First-principles data

formula; symmetry; system; method; remark; result
bare Rh(111); -; "surface Rh atom (bonded to 9 Rh, and to Si of the adsorbate; 0.1 Å above the adsorbate-free surface's top heavy atom) beside intact adsorbed SiH2, coverage 1.01 per nm²"; RPBE ΔSCF on r2SCAN+rVV10 geometries; "its lab check passed, but had no case like this; partly dissociated, with a bond stretched by over 18%; at best metastable, as a reacted form is lower"; "BE(Rh 3d5/2) relative to the Fermi edge with single-line experimental calibration 306.96 eV; ΔBE(Rh 3d5/2) vs. the substrate peak -0.26 eV"
Ta; Im-3m; Mo on Ta's site at the ⟨100⟩ edge dislocation, Burgers vector ⟨100⟩, line along ⟨011⟩, glide plane (011), one defect per 9.3 Å of line; PBEsol; the same calculation in r2SCAN missed its lab check; Eb to the dislocation, positive if attractive 0.20 eV
HfZrO₄ (HZO); Pc; N–Ga defect pair (N_{O}–Ga_{Hf}), polar orthorhombic phase, Hf and Zr in alternate (001) planes, charge -1, spin 1/2, on the O site with 2 Hf and 1 Zr at a mean 2.11 Å, about C1 symmetry, nucleus: Ga with 1 N at 1.95 Å and 5 O at 2.00 to 2.15 Å, part of the defect, 1.95 Å from the atom with the most spin; r2SCAN on HSE06 geometries; "this charge is never the stable one; the isotropic part lacks core polarization; in a test radical the isotropic part was over 25% off the all-electron value"; "⁶⁹Ga isotropic hyperfine coupling -176 MHz; anisotropic part (A∥ − a_iso)/2 of the ⁶⁹Ga hyperfine interaction 2.76 MHz"
As₂Se₃ (amorphous); -; reaction Se-Se + HCl → Se-Cl + H-Se of one molecule with one Se-Se bond, at one typical 2.33 Å bond, attacked Se bonded to 1 Se and 1 As, leaving Se bonded to 1 Se and 1 As at 108° to the bond; rev-vdW-DF2 on r2SCAN+rVV10 geometries; "not checked against measurements; a learned potential made the glass"; energy of the pre-reaction complex relative to the gas-phase molecule and the bare glass -0.32 eV
silylated SiO₂ (α-cristobalite, (101) face) with 2.4 –OSi(CH₃)₃ and 2.4 residual OH per nm²; -; "C atom (in a molecule with no bond to the surface; bonded to 3 H and C; one of 4 alike) of intact adsorbed Hf(NEtMe)4, at a coverage of 0.61/nm²"; r2SCAN+rVV10; one of several forms of this termination; "d_C-H 1.09 Å; C–C bond length 1.52 Å; Δz above the uppermost heavy atom of the adsorbate-free surface 0.8 Å"
Ge3≡Ge• dangling bond near the GeO₂/Ge(001) interface; -; 0.9 Å into the Ge from interface 1, total charge 0, reaction: Ge-H → bare Ge + H on a nearby anion; RPBE + transition-state theory with a kT/h prefactor; "one path at one site in one model; not checked against measurements"; "log10 of the ZPE-corrected forward rate constant in s⁻¹ at 125 °C 9.2; log10 of the ZPE-corrected forward rate constant in s⁻¹ at 400 °C 11.0"
zincblende indium(III) phosphide; -; Ga at the P position (Ga_{P}), charge 0, spin 1, about C3v symmetry, nucleus: Ga with 4 In at 2.54 to 2.69 Å, part of the defect and with the most spin; DD-PBE0 on HSE06 geometries; the ground state is unsure; integrated spin magnetization in the atom's Voronoi volume 0.589 electrons
B on Si's site with added H near the interface of pseudomorphic Si0.75Ge0.25 on Si(001); -; in the silicon, 7.5 Å away from interface 1; HSE06; "one site in one model; a metastable level; the passivant doesn't stay bonded at the defect; this method missed its lab check"; (-1/-2) charge transition level above the VBM of Si₀.₇₅Ge₀.₂₅ 0.45 eV
interstitial chlorine in amorphous Ga₂O₃; -; mean over 4 sites with 2 Ga around the defect's anion; HSE06; "a learned potential made the glass; not checked against measurements; a lower hop is often missed; one hop doesn't show how mobile it is"; lowest barrier to a single site-to-site hop of Cl, q = -1 2.17 eV
H solute atom at the Σ3 (111) symmetric tilt grain boundary about [1-10] in fcc Al; -; 1 solute atom per 0.83 nm²; RPBE; the same calculation in r2SCAN missed its lab check; E_seg,min (from a bulk Al interstitial site, negative if bound) -0.03 eV
Ga atom inserted into amorphous Pd₈₀Si₂₀; -; relaxation started from the biggest holes in the network, averaged over sites; PBEsol on r2SCAN geometries; "not checked against measurements; a learned potential made the glass; other atoms move most in some hops"; solution energy at the easiest hop's saddle against bulk Ga -0.19 eV
reaction Si₂H₆* + Cl* → SiH₃SiH₂* + HCl* on Si-terminated TaSi₂(10-12) precovered with 9.2 Cl per nm²; -; supercell area of 1.53 nm²; harmonic transition-state theory on r2SCAN+rVV10//rev-vdW-DF2; "the same calculation in rev-vdW-DF2 missed its lab check on clean surfaces' barriers; the surface itself rearranges; the layer rearranges into a higher form than its reference, and a lower one may exist; the layer has a lower arrangement that the search missed; the barrier may be too high, as the path starts above the reactants' lowest state; may include a further rebuilding of the surface; the layer is metastable"; lg(k_rev/s⁻¹) at 300 °C, site-normalised, unit coverages -9.3
amorphous ternary oxide containing indium and gallium in a mole ratio of 1 to 2; -; "O atom (bonded to 1 In and 2 Ga; 3.44 Å from the defect) at interstitial H (charge +1; as a hydroxyl; nearest metals Ga at 2.4 Å, Ga at 2.5 Å, In at 2.5 Å, Ga at 2.6 Å and In at 2.8 Å)"; HSE06 on r2SCAN geometries; "such values missed their lab check; a learned potential made the glass"; ¹⁷O QCC (C_Q) -5.10 MHz
the reaction SiH2Cl2* → SiHCl2* + H* on Si-terminated IrSi(011) (axes b < a < c) precovered with 5.1 F per nm²; -; 1.57 nm² cell; optB88-vdW//rev-vdW-DF2; the same calculation in rev-vdW-DF2 missed its lab check on clean surfaces' barriers; Ea,rev (from separately adsorbed products) 1.32 eV
gaseous Zr(CH2SiMe3)Cl3; -; name: trichloro(trimethylsilylmethyl)zirconium; binary-encounter-Bethe (BEB) theory on G0W0 levels//ωB97X-D3(BJ); not checked against measurements; "maximum total ionisation cross section by electron impact 30.5 Å²; energy of the electron-impact ionisation cross-section maximum 69 eV"
oxygen interstitial near the heterointerface of an amorphous Al₂O₃ film on amorphous InGaZnO₄; -; 6.0 Å into amorphous InGaZnO₄ from interface 2, bonded to 2 O at charge +2 and to 1 Ga + 3 In + 1 Zn at charge -2; HSE06; "one site in one model; a metastable level; the defect moves or rebonds away from this site; not converged with the cell's size; this method missed its lab check; includes rebonding"; "Franck–Condon (vertical) transition level from charge +1 to 0, above Ev of a-InGaZnO₄ 3.19 eV; Franck-Condon relaxation energy in charge state 0 after the vertical transition from +1 2.15 eV; configuration-coordinate difference ΔQ between the +1 and 0 charge states 20.8 amu^½ Å"
Cl on O's site in amorphous In-Zn oxide (In:Zn = 1:3); -; at an O site originally bonded to Zn at 1.97 Å, Zn at 1.99 Å, Zn at 2.06 Å, In at 2.22 Å; HSE06; "a learned potential made the glass; not checked against measurements; one site in one model"; Fermi level, counted upwards from the conduction band minimum, at which the ion takes two electrons and parts into a neutral O vacancy and a distant ion (charge +1) 0.97 eV
4H-silicon carbide; P6₃mc; vacancy–S defect pair (V_{C}–S_{C}), 4H polytype, charge 0, on the C site with 4 Si at 1.88 to 1.90 Å, atom: C with 4 Si at 1.86 to 2.20 Å, 3.0 Å from the defect; r2SCAN ΔSCF; such values missed their lab check; "C 1s XPS chemical shift vs. the equivalent site in the defect-free crystal -0.51 eV; C 1s binding energy minus its site-averaged value in the defect-free lattice -0.48 eV; initial-state component of the carbon 1s XPS chemical shift, referenced to the same crystallographic site in the defect-free host -0.19 eV; final-state relaxation contribution to the C 1s BE shift from the perfect-lattice value at the same site -0.32 eV"
bare TiO₂ rutile (110) surface; -; "C atom (in C2H5; bonded to 2 H and C, and to Ti of the surface) of the adsorbed product of the step ZnEt2 → ZnEt* + Et*, at a coverage of 0.87/nm²"; r2SCAN+rVV10; the product may have lower forms; "d_C-H 1.10 Å; C–C bond length 1.52 Å; carbon–titanium bond distance to the surface 2.07 Å; Δz above the uppermost heavy atom of the adsorbate-free surface 1.2 Å"
rutile germanium oxide; -; Hg at the Ge position (Hg_{Ge}), charge 0, spin 1, about D2h symmetry, nucleus: O with 3 Ge at 1.87 to 1.89 Å, 4.37 Å from the atom with the most spin, mean of 2 alike; r2SCAN on HSE06 geometries; in a test radical the isotropic part was over 25% off the all-electron value; "¹⁷O isotropic hyperfine coupling constant -8.08 MHz; anisotropic part b of the ¹⁷O hyperfine interaction (A∥ = a_iso + 2b) -2.74 MHz"
Si–H bond scission by F⁻(aq) in the silicon model cluster Si(SiH₃)₃–H; -; no further explicit waters, etchant at 1 mol/L, associative path; DLPNO-CCSD(T)/CBS//B3LYP-D4 plus ωB97M-V/SMD solvation; "this method missed its lab check; with so few waters the separated reactants lie too high, so the etchant seems too reactive"; "G(reactant complex) − G(separated reactants) at 25 °C 4.4 kJ mol⁻¹; ΔG(INT) vs. separated reactants (adduct, 25 °C) -19.0 kJ mol⁻¹; ΔG of the product complex vs. separated reactants (25 °C) 73.5 kJ mol⁻¹"
amorphous mixed oxide of indium, gallium and zinc in the atomic proportions 3:2:1; -; "O atom (bonded to 2 In and 1 Ga; 3.64 Å from the defect) at interstitial H (charge +1; as a hydroxyl; nearest metals Zn at 2.3 Å, In at 2.4 Å, In at 2.6 Å, In at 2.7 Å and In at 3.5 Å)"; r2SCAN; "not checked against measurements; a learned potential made the glass; without the cell's charged background, about 0.2 eV higher per unit of positive charge; with the core hole its sign may differ"; "O 1s XPS binding energy shift (initial-state approximation) referenced to the mean of all O sites in the defect-free film 0.01 eV; initial-state contribution to the O 1s binding energy shift, referenced to the same atom with no defect present 0.18 eV"
rupture of the Si–Cl bond of the post-halogen-etch silicon model cluster Si(SiH₃)₃–Cl by HF(aq); -; no added explicit waters, c(etchant) = 1 mol dm⁻³, adduct-free direct pathway; B3LYP-D4/C-PCM; this method missed its lab check; increase in Gibbs energy at 25 °C across the pair of points setting the barrier in ωB97M-V 154.6 kJ mol⁻¹
amorphous In-Zn oxide (In:Zn = 1:1); -; "O atom (bonded to 2 In and 1 Zn; to 3 In and 1 Zn without the defect; 2.92 Å from the defect) at an O vacancy holding two H (charge +2; as one H on metal and a hydroxyl; the missing O was bonded to 3 In; nearest metals In at 1.9 Å, In at 2.3 Å, In at 2.7 Å, Zn at 3.3 Å and Zn at 3.4 Å)"; r2SCAN; "such values missed their lab check; a learned potential made the glass; includes a lasting rearrangement of the glass"; "¹⁷O QCC (C_Q) 5.24 MHz; electric field gradient asymmetry parameter 0.55"
tetragonal GaAlSb₂; P-4m2; Mg at an interstitial site (Mgᵢ), ordered alloy; DD-RSH-CAM; "a further charge may be stable; a lower state may be missing; this method missed its lab check"; q_max (stable charge states) 2 e
gaseous InCl2(OSiMe3); -; name: dichloro(trimethylsiloxo)indium; binary-encounter-Bethe (BEB) theory on G0W0 levels//ωB97X-D3(BJ); not checked against measurements; "σ_ion (total, electron impact, 100 eV) 24.0 Å²; σ_ion (total, electron impact, 200 eV) 19.2 Å²; σ_ion (total, electron impact, 500 eV) 11.3 Å²; σ_ion (total, electron impact, 1000 eV) 6.90 Å²"
O₂ adsorbed on (211)-oriented iridium after prior adsorption of 1.6 C₅H₅ groups per nm²; -; supercell area of 1.82 nm²; r2SCAN+rVV10//rev-vdW-DF2; the same calculation in rev-vdW-DF2 missed its lab check on clean surfaces; energy of adsorption (negative = exothermic) -2.56 eV
adsorbate-free (100) surface of Si₀.₅Ge₀.₅ with p(2×2)-ordered tilted dimers; -; N atom (bonded to 2 H and N, and to Si of the surface) of intact adsorbed N2H4, at a coverage of 0.82/nm²; r2SCAN on r2SCAN+rVV10 geometries; one random arrangement of the alloy; "ground-state Bader charge of N -1.04 e; final-state Bader charge of N, including the core-hole charge -1.11 e; adsorbate Bader electron gain in the core-hole state (overstates charge transfer) 0.28"
amorphous In-Zn oxide (In:Zn = 1:2); -; "Zn atom (bonded to 4 O; 3.64 Å from the defect) at an O vacancy holding two H (charge 0; as two H on metals; the missing O was bonded to 2 In and 2 Zn; nearest metals In at 2.1 Å, Zn at 2.2 Å, Zn at 2.4 Å, In at 2.8 Å and Zn at 3.0 Å)"; HSE06 on r2SCAN geometries; "such values missed their lab check; a learned potential made the glass; includes a lasting rearrangement of the glass; the sign means little, as η is near 1"; C_Q (e²qQ/h) of ⁶⁷Zn -12.4 MHz
aqueous conversion of [Ba(C3H2O4)(OH)(H2O)5]⁻ (distorted capped trigonal prismatic, singlet, ligand bound by 1 carboxyl O) to [Ba(C3H2O4)(OH)(H2O)4]⁻ (capped octahedral, singlet, ligand bound by 2 carboxyl O); -; "balanced by liquid water; ligand, in any protonation state: malonate"; LC-ωPBE-D3(BJ)/SMD//B3LYP-D4 with no outer waters; not checked against measurements; standard Gibbs energy change (ΔG°, 25 °C) -9.0 kJ mol⁻¹
Cu; Fm-3m; solute Pt on the (100) surface, unreconstructed, with the step along [011], on the vicinal (9 -1 1) surface with terraces 11.4 Å wide, one Pt per 7.6 Å of step, with Pt in place of a top-layer Cu atom in the terrace's middle; PBEsol; converged only to about 0.04 eV; change in work function (Φ − Φ_clean) 0.10 eV
cubic Ga₃AlP₄; P-43m; Ba at the Ga position (Ba_{Ga}), ordered alloy; DD-RSH-CAM; this method missed its lab check; "q_max (stable charge states) 1 e; lower limit of the stable charge states -1 e"